Q: What does rev-vdW-DF2 give for Bi6Se2S4Te3 (Cm)?
A: The electron effective mass is 0.14 m0.